Calculated properties

formula	symmetry	method	result
Zr2TiPd4As4	Pm, monoclinic	DFT-r2SCAN	volume 18 Å³/atom
Ba7SrTi8O24	I4mm	DFT-r2SCAN	mean electron mass 0.71 m_e
V6CoPd	Pm-3	DFT-r2SCAN	bulk modulus 211 GPa
Ba2Ca2Cu3HgO8	P4/mmm	DFT-HSE06	calculated least direct gap 2.23 eV; calculated band gap with spin-orbit coupling 1.37 eV